DFT results

lanthanum yttrium sulfide (100) surface (P2₁/m), 15.6 Å film / HISS / electron affinity 4.12 eV
Cd₂SPo (110) surface (I4̄2d), 6.7 Å film / r2SCAN / electron affinity 3.86 eV